Simulation summary

cubic InP [F-43m], Cᵢ, charge state +2, free-carrier scattering neglected, defect concentration 1 × 10²⁰ cm⁻³ by PBEsol (partly with r²SCAN force constants) + T-matrix and Boltzmann transport (remark: the same calculation in r2SCAN missed its lab check on dopants that give free carriers; the defect's scattering is probably a little low; from a small supercell, whose images affect the defect strongly) => lattice thermal conductivity suppression (1 − κ_L/κ_L,0) at 300 K 76 %, increase in thermal resistivity at 300 K 62 m K/kW
hydrogen-terminated 4H-SiC(0001) with a single Si–H bond on every outermost Si atom, F atom (in ClF, which has no bond to the surface; bonded to Cl) of reacted ClF3 (split into ClF (with no bond to the surface) and 2 × F (on Si)), surface coverage 1.02 nm⁻² by HSE06 ΔSCF on r²SCAN+rVV10 geometries (remark: other products may be lower; less sure, as electrons probably drifted into a level that the hole pulls down; a charge-transfer final state, so the main line may lie higher) => F 1s core ionization energy (relative to the vacuum level of the surface with no adsorbate, calibrated using one experimental peak) 689.08 eV
amorphous In-Ga-Zn oxide (In:Ga:Zn = 1:3:6), Ga atom (bonded to 5 O at 1.85 to 2.04 Å), defect-free, quenched sample 8 by LAK on r²SCAN geometries (remark: such values missed their lab check; a learned potential made the glass) => C_Q(⁷¹Ga) -18.8 MHz
NbAs [I4₁md], free-standing 1.13 nm thick (112) film, 10 atomic layers, unlike faces with the top one Nb-terminated, with 3.2 Cl atoms/nm² adsorbed in an ordered layer on the top face, in a competing spin state with moments of up to 0.48 μB that sum to 1.25 μB by RPBE on rescaled r²SCAN geometries (remark: functionals differ widely on its moments) => E − E_ref per 21-atom cell (ref. = spin state with local moments up to 0.46 μB and a summed moment of 0.81 μB) 0.005 eV
V/TiN(100) (single adatom, bare surface) by r²SCAN+rVV10 (remark: this method missed its lab check on barriers; the program warned about an electronic state) => adatom migration barrier for hopping in the most favourable direction 0.403 eV
ZrHfO₄ [Pc], Al_{Hf}-Ta_{Hf} complex, polar orthorhombic phase, Hf and Zr in alternate (001) planes, charge +1, spin 1/2, about C1 symmetry, nucleus: Zr with 7 O at 2.01 to 2.37 Å, 2.37 Å from the atom with the most spin by DD-PBE0 on HSE06 geometries (remark: the isotropic part lacks core polarization) => axial hyperfine parameter b of ⁹¹Zr (defined by A∥ = a + 2b) -0.50 MHz
reaction HfCp2Cl2* + SiI3* → HfCp2Cl* + SiClI3* on Si-terminated HfSi(210) (axes b < c < a) by harmonic transition-state theory on RPBE//rev-vdW-DF2 (remark: an adsorbate has partly split; a pose with a barely broken bond is lower; only an estimate, as no saddle converged) => common logarithm of the rate constant of the back reaction in s⁻¹ per site, at 300 °C and unit coverages 10.6
baddeleyite-type HfO₂, Ca_{Hf}-W_{Hf} complex, charge +1, spin 1/2, about C1 symmetry, nucleus: O with 3 Hf at 2.04 to 2.16 Å, 2.61 Å from the atom with the most spin by PBEsol on HSE06 geometries (remark: this charge is never the stable one) => ¹⁷O hyperfine coupling (A_xx + A_yy + A_zz)/3 -9.34 MHz, ¹⁷O dipolar hyperfine coupling T (A∥ = a_iso + 2T) -21.4 MHz, ¹⁷O NQCC -2.11 MHz, atomic spin population (Voronoi partitioning) 0.137 electrons
ZnGaInO₄ [P2/m], Zn_{Ga}-V_{Ga} complex, ordered cations, spin moment of 1 μB in the -1 charge state and 0 μB in the -2 charge state by HSE06 (remark: one charge is never the lowest (negative U); the spin is unsure; the pair isn't bound at some charges; one vibration describes it poorly; such barriers missed their lab check, and real ones can be far lower) => classical barrier for electron capture at charge state -1 (configuration-coordinate diagram) 0.13 eV, ΔE_b for e⁻ capture (Marcus), initial charge state -1 0.10 eV, hole capture barrier from Marcus theory (initial charge state -2) 0.08 eV
MgO [Fm-3m], B on Mg's site next to Ti on Mg's site, charge -1, spin 1, about Cs symmetry, nucleus: O with 1 B at 1.35 Å, 4 Mg at 2.02 to 2.26 Å and 1 Ti at 2.28 Å, 2.28 Å from the atom with the most spin by DD-PBE0 on HSE06 geometries => ¹⁷O hyperfine coupling (A_xx + A_yy + A_zz)/3 -8.37 MHz, ¹⁷O dipolar hyperfine coupling T (A∥ = a_iso + 2T) 3.15 MHz, ¹⁷O NQCC 0.84 MHz, atomic spin population (Voronoi partitioning) 0.051 electrons
tetragonal (P42/nmc) Hf0.5Zr0.5O2 with Al on 9.38% of the cation sites and V on 9.38% of the cation sites, stress-free, one quasi-random Hf13Zr13Al3V3O64 cell by r²SCAN (remark: not checked against measurements; the tetragonal cell is distorted, and is tetragonal only on average) => average high-frequency dielectric constant ε_∞ 4.92
the reaction Si3H8* → SiH3SiH2* + SiH3* on Si-terminated C54-TiSi2(111) precovered with 3.9 (Cp) per nm², 1.82 nm² cell by RPBE//rev-vdW-DF2 (remark: the layer has a lower arrangement that the search missed; the saddle has no imaginary mode on a rigid slab; the layer rearranges into a higher form than its reference, and a lower one may exist; DFT didn't follow the whole path; it binds differently on the clean surface; the clean surface's cell may differ in width) => transition-state energy relative to that on the clean surface, both referenced to the gas phase 3.16 eV